With HSE06 on r²SCAN+rVV10 geometries, we obtain for zinc blende ZnO doped with 25% Mg on the cation sites (stress-free, one quasi-random Zn36Mg12O48 cell) (remark: not checked against measurements) an energy referenced to the wurtzite polymorph of 30.0 meV per formula unit.

With DFT-r2SCAN, we obtain for layered hexagonal (held flat) AlN with Cr on 8.33% of the cation sites (stress-free, one quasi-random Al44Cr4N48 cell) (remark: not checked against measurements) an energy referenced to the wurtzite polymorph of 157.6 meV per formula unit.